DFT results

Within r2SCAN+rVV10, a (110)-oriented surface of triclinic Ba3O11Te4 (P-1) is found to have a surface energy of 0.6 J/m^2.

YTaN2 (R-3m) was studied in r²SCAN, where its crystal density equals 10.17 g/cc, its energy above the convex hull of competing phases equals 110 meV per atom, its cohesion energy equals 6.96 eV atom⁻¹ and its density of states at the Fermi level equals 0.32 per eV per atom.

ZrP2O6F2 (P-3m1) (scheme: MBD-FI, parts: layers) was studied in HSE06+TS (on r2SCAN+D4's structures), where its HSE06 exfoliation energy E_exf with TS dispersion correction equals 18.7 meV/Å².

tetragonal Ba3HeIn2O6 (I4/mmm) was studied in r2SCAN+rVV10, where its crystal density equals 6.43 g/cc, its energy above the convex hull of competing phases equals 43 meV per atom and its cohesion energy equals 4.65 eV atom⁻¹.

monoclinic AlNa3Se3 (P21/c) was studied in r2SCAN+rVV10, where its elongation of the equilibrium morphology equals 1.12, its ECS flatness equals 1.03, its dominant facet family's share of the equilibrium crystal shape (ECS) area equals 26 %, its weighted surface energy of the Wulff shape equals 0.40 J/m^2, its 5 nm particle formation energy equals -1.199 eV atom⁻¹ and its particle sphericity from the Wulff construction equals 0.92.

A (111)-oriented surface of anti-Th3P4-type La4Sb3 was studied in PBEsol, where its surface energy equals 1.0 J/m^2.

Hg4TeSe3 (Pmm2) was studied in r2SCAN+rVV10, where its crystal density equals 7.98 g/cc, its energy above the convex hull of competing phases equals 24 meV per atom, its cohesion energy equals 1.90 eV atom⁻¹ and its density of states at the Fermi level equals 0.01 per eV per atom.

CuInW2O8 (C2/c) was studied in HSE06, where its n-type Fermi surface complexity factor Nv*K* from HSE06 equals 2.9, its smallest principal electron effective mass (HSE06) equals 1.13 m0, its effective mass m* of electrons along the axis of largest mass from the HSE06 hybrid functional equals 7.69 m0, its smallest HSE06 direct gap between the first and second conduction bands near the band edge equals 0.28 eV, its assured n-type complexity factor calculated with the HSE06 hybrid functional equals 2.9 and its assured electron density-of-states effective mass (HSE06) equals 4.05 m0.

Within r2SCAN+rVV10, a (013)-oriented surface of orthorhombic IrLa2Ni2 (Immm) (without spin polarization) is found to have a surface energy of 1.4 J/m^2.

tetragonal Cu6MoSe8Ti (P-42m) was studied in r²SCAN, where its crystal density equals 5.48 g/cc, its energy above the convex hull of competing phases equals -22 meV per atom and its cohesion energy equals 3.91 eV atom⁻¹.

Within r2SCAN+rVV10, against HSE06's band edges, interstitial C in In7GaP8 (F-43m) is found to have a donor ionisation energy (EC − ED) of 0.79 eV, an acceptor ionisation energy (EA − EV) of 1.03 eV and an ionization energy of the deepest defect level, measured from the nearer band edge of 0.61 eV.

A (100)-oriented surface of monoclinic Br24ClCs16Hg8I7 (Cm) was studied in r²SCAN, where its surface energy equals 0.1 J/m^2.

rhombohedral B3Ca3O9Sc (R-3) was studied in HSE06, where its theoretical minimum direct energy gap equals 6.38 eV.

hexagonal Al9Co2Sr (P6/mmm) was studied in r²SCAN, where its ΔEf equals -0.4 eV atom⁻¹.

Within r2SCANh, monoclinic IrLaO4 (P21/c) is found to have a maximum magnetic moment on an individual atom of 0.81 μ_B, a saturation magnetisation μ_0M_s of 0.00 T and an energy of the lowest non-ferromagnetic order relative to the ferromagnetic state of -17 meV per magnetic atom.

Within r²SCAN, a (20-25)-oriented surface of rhombohedral IrNi3Sc2 (R-3m) (without spin polarization) is found to have a surface energy of 2.1 J/m^2.

Within HSE06, monoclinic CdMg2Se5Zn2 (C2) is found to have a theoretical minimum direct energy gap of 2.71 eV and a theoretical fundamental gap including spin–orbit effects of 2.57 eV.

Ra7Mn6O19 (C2/m) was studied in HSE06, where its theoretical bandgap equals 3.4 eV.

Zn3BeTe4 (P-43m) was studied in HSE06+D3, where its ΔEf equals -0.5 eV atom⁻¹.

Within r²SCAN, a neutral nitrogen vacancy in hexagonal Ba3GaN3 (P63/m) (remark: unsure) is found to have a total magnetic moment change ΔM upon vacancy formation of 0.00 μ_B.

Within r²SCAN, boron at an interstitial site in monoclinic Al3N4Sc (Cm) is found to have a ΔV on adding one B atom of 12.7 Å^3 and a change in total magnetization of the cell upon insertion of one B atom of 1 μ_B.

Within r²SCAN, the (101) surface of ScOsB2 (Pnma) is found to have a work function of 3.1 eV.

orthorhombic O4Sr2Zr (Pbam) was studied in r²SCAN, where its average volume per atom equals 15 Å^3/atom.

Within r²SCAN, MgHgZn2S4 (I-42m) is found to have a crystal density of 4.62 g/cc, an energy above the convex hull of competing phases of 30 meV per atom and a cohesion energy of 3.04 eV atom⁻¹.